First-principles data

crystal	symmetry	case	theory	remark	result
WMoRu6	P-6m2	-	PBE	without LO-TO splitting	highest-frequency Γ mode without LO–TO splitting 235 cm^-1
AlSc2InO6	R3	+1% biaxial strain in the (0001) plane	PBE	-	electron effective mass m* 0.49 mₑ